Simulation summary

Formula	Symmetry	Case	Method	Remark	Result
NbN (niobium nitride)	No. 109	(110) facet, 17.5 Å film	r2SCAN	-	mean distance to the nearest neighbour 2.180 Å; distance between the film's outermost nuclei 16.29 Å; shortest distance between two atoms 2.112 Å
GaSc2N3	No. 139	(001) facet, 19.7 Å film	r2SCAN	-	ionization potential 3.58 eV
FeSi-type OsSi	P213	(001) surface, 4.8 Å film	r2SCAN	-	work function 5.05 eV
TiMo2TaS8	Pmm2	neutral S-on-Mo antisite (site 1 of 2), 24-atom cell, from the pure elements	PET-OMat-S (machine-learned potential)	doubtful: it includes the strain energy of another functional's geometry	defect formation energy 4.49 eV